Simulation summary

* rhombohedral rhodium trifluoride (RhF3) [R-3c], (11-20) slab: r2SCAN surface energy per unit area 1.35 J/m^2
* tetragonal ordered Ba0.5Sr0.5H2(1 0 1) surface [P4/mmm]: r2SCAN surface energy per unit area 0.30 J/m^2